SeS(001) surface (space group P1), top layer half a layer of Se, then Se, S and Se and, on the other side, top layer half a layer of Se, then S, S, Se and S | r²SCAN+rVV10 | mean surface energy 0.30 J/m² | mean tensile surface stress averaged over directions -0.1 N/m
kappa-phase Zr₉Mo₄O₃(0001) surface, top layer MoO₃, then 3 Zr and, on the other side, top layer 3 Zr, then Zr₃Mo₃ | DFT-r2SCAN | mean surface energy 2.33 J/m² | mean tensile surface stress averaged over directions 1.1 N/m
BaPt₂InSn(001) surface (space group P2₁/m), top layer half a layer of Ba, then Pt and, on the other side, top layer half a layer of Ba, then Sn | DFT-r2SCAN | mean surface energy 0.85 J/m² | mean tensile surface stress averaged over directions 0.5 N/m
C15b ZrCu₅(111) surface, top layer Cu, then Cu and Zr and, on the other side, top layer 3 Cu, then Zr | DFT-r2SCAN | mean surface energy 1.75 J/m² | mean tensile surface stress averaged over directions 1.3 N/m
SrLa₃Te₄(010) surface (space group Cmmm), top layer SrLaTe₂, then La₂Te₂ and, on the other side, top layer La₂Te₂, then SrLaTe₂ | r²SCAN+rVV10 | mean surface energy 0.57 J/m² | mean tensile surface stress averaged over directions 0.8 N/m
MgCr₆P₄(101̄0) surface (space group P6̄m2), top layer half a layer of Mg, then Cr and, on the other side, top layer half a layer of Mg, then 2 Cr | DFT-r2SCAN | mean surface energy 1.44 J/m² | mean tensile surface stress averaged over directions -0.5 N/m
YNi₄As₂(100) surface (space group P4₂/mnm), top layer Ni, then Ni and As and, on the other side, top layer Y, then Ni | DFT-r2SCAN | mean surface energy 1.78 J/m² | mean tensile surface stress averaged over directions 0.7 N/m
LuCoC2 (space group Amm2), (011) surface, ending in Lu over C and, on the other side, ending in Co over C | DFT-r2SCAN | mean surface energy 2.54 J/m² | mean tensile surface stress averaged over directions 1.6 N/m
Y₄GeN₃(0001) surface (space group P6₃/mmc), top layer Y, then N and, on the other side, top layer Ge, then Y | DFT-r2SCAN | mean surface energy 2.32 J/m² | mean tensile surface stress averaged over directions 2.2 N/m
Y₄RhZn₂Al(101̄1) surface (space group R3̄m), top layer Y, then Zn, Y and Rh and, on the other side, top layer Al, then Y | DFT-r2SCAN | mean surface energy 1.34 J/m² | mean tensile surface stress averaged over directions 0.9 N/m
Cs₂KMn₃F₁₂(111) surface (space group C2/c), top layer CsF (out of CsF₂), then F, CsF (out of CsF₂) and F and, on the other side, top layer F (out of CsF₂), then F (out of CsF₂) and 2 F | r²SCAN+U | mean surface energy 0.32 J/m² | mean tensile surface stress averaged over directions 0.3 N/m
CeRu4P12 (space group Im-3), (100) surface, ending in 4 P over 4 Ru and, on the other side, ending in CeP4 over 4 P | DFT-r2SCAN | mean surface energy 1.40 J/m² | mean tensile surface stress averaged over directions 0.1 N/m
ordered MgTe₀.₅S₀.₅(101) surface (space group I4̄2d), top layer half a layer of Te, then Mg | r²SCAN+rVV10 | mean surface energy 0.69 J/m² | filled surface states above valence top 0.80 eV | mean tensile surface stress averaged over directions 0.4 N/m
Ta7Nb2 (space group P-3m1), (0001) surface, ending in half a plane of Nb over Ta | DFT-r2SCAN | mean surface energy 2.80 J/m² | mean tensile surface stress averaged over directions 1.8 N/m
La₂Mg₄RhIr(001) surface (space group Amm2), top layer La, then 2 Mg | DFT-r2SCAN | mean surface energy 0.82 J/m² | mean tensile surface stress averaged over directions 1.5 N/m
LaSi₁₀(101̄0) surface (space group P6₃/mmc), top layer 2 Si, then 2 Si and Si and, on the other side, top layer Si, then La | DFT-r2SCAN | mean surface energy 0.83 J/m² | mean tensile surface stress averaged over directions 1.8 N/m
Ba₄BiO₆(101̄1) surface (space group R3̄c), top layer Ba, then O and, on the other side, top layer O, then O | DFT-r2SCAN | mean surface energy 0.56 J/m² | mean tensile surface stress averaged over directions 0.7 N/m
TiFeRhAl(111) surface (space group F4̄3m), top layer Ti, then Rh and, on the other side, top layer Fe, then Al | DFT-r2SCAN | mean surface energy 3.18 J/m² | mean tensile surface stress averaged over directions 0.4 N/m
Fe3NiAl4 (space group P4/mmm), (001) surface, ending in Fe over Al, Fe, Al and Ni and, on the other side, ending in Al over Fe, Al and Ni | DFT-r2SCAN | mean surface energy 2.47 J/m² | mean tensile surface stress averaged over directions 0.3 N/m
K₄MgW₃O₁₂(001) surface (space group P1̄), top layer half a layer of K, then O | DFT-r2SCAN | mean surface energy 0.29 J/m² | filled surface states above valence top 0.14 eV | mean tensile surface stress averaged over directions 0.1 N/m
MnCo₃Ga₂(001) surface (space group Cmmm), top layer MnGa₂, then 3 Co and, on the other side, top layer 3 Co, then MnGa₂ | DFT-r2SCAN | mean surface energy 2.07 J/m² | mean tensile surface stress averaged over directions 2.1 N/m
Tb₄PtGa₁₂(100) surface (space group Im3̄m), top layer half a layer of Ga, then Tb₄Ga₂ and, on the other side, top layer half a layer of Ga, then PtGa₈ | DFT-r2SCAN | mean surface energy 1.26 J/m² | mean tensile surface stress averaged over directions 1.1 N/m
Ca4PdGa3 (space group Pmm2), (100) surface, ending in Ca2PdGa over Ca2Ga2 and, on the other side, ending in Ca2Ga2 over Ca2PdGa | DFT-r2SCAN | mean surface energy 0.82 J/m² | mean tensile surface stress averaged over directions 0.4 N/m
Ti6InSn (space group Amm2), (100) surface, ending in Ti3In over Ti3Sn and, on the other side, ending in Ti3Sn over Ti3In | DFT-r2SCAN | mean surface energy 1.63 J/m² | mean tensile surface stress averaged over directions 1.1 N/m